HSE06 + SOC run on Bi₄GeTe₇ in P3̄m1, n-type carriers finished: thermopower S with 1e+18 carriers/cm³ at 600 K = 6 uV/K
HSE06 + SOC run on Ag2MgO4 in I41/a, holes finished: thermopower S with 1e+18 carriers/cm³ at 600 K = 828 uV/K, thermopower S with 1e+19 carriers/cm³ at 600 K = 629 uV/K, thermopower S with 1e+20 carriers/cm³ at 600 K = 432 uV/K, thermopower S with 1e+21 carriers/cm³ at 600 K = 243 uV/K
HSE06 + SOC run on O3-nickel(IV) oxide, p-type carriers finished: thermopower S with 1e+18 carriers/cm³ at 600 K = 805 uV/K, thermopower S with 1e+19 carriers/cm³ at 600 K = 607 uV/K, thermopower S with 1e+20 carriers/cm³ at 600 K = 408 uV/K, thermopower S with 1e+21 carriers/cm³ at 600 K = 211 uV/K
HSE06 + SOC run on Cu₂CdSnSe₂S₂ in Fmm2, p-type carriers finished: thermopower S with 1e+18 carriers/cm³ at 600 K = 641 uV/K, thermopower S with 1e+19 carriers/cm³ at 600 K = 444 uV/K, thermopower S with 1e+20 carriers/cm³ at 600 K = 260 uV/K, thermopower S with 1e+21 carriers/cm³ at 600 K = 114 uV/K
HSE06 + SOC run on Ba₅Nb₂O₉(O₂) in C2/c, n-type carriers finished: thermopower S with 1e+18 carriers/cm³ at 600 K = -661 uV/K, thermopower S with 1e+19 carriers/cm³ at 600 K = -462 uV/K, thermopower S with 1e+20 carriers/cm³ at 600 K = -266 uV/K, thermopower S with 1e+21 carriers/cm³ at 600 K = -95 uV/K
r2SCAN + SOC run on LaPdSb in P6₃/mmc, n-type carriers (remark: The undoped crystal's own electrons and holes change the coefficient by 10 μV/K or more up to 10²¹ per cm³ at 300 K, up to 10²¹ at 600 K and up to 10²¹ at 900 K, and the second set's often at heavier doping and lower temperature too. Those values, of which some even have their sign reversed, hang on the overlap, and on giving electrons and holes the same relaxation time) finished: thermopower S with 1e+19 carriers/cm³ at 600 K = -7 uV/K
HSE06 + SOC run on η-Ta2N3 in Pnma, holes finished: thermopower S with 1e+21 carriers/cm³ at 600 K = 9 uV/K
HSE06 + SOC run on Ca₄SiN₄ in P2₁/c, n-type carriers finished: thermopower S with 1e+21 carriers/cm³ at 600 K = -30 uV/K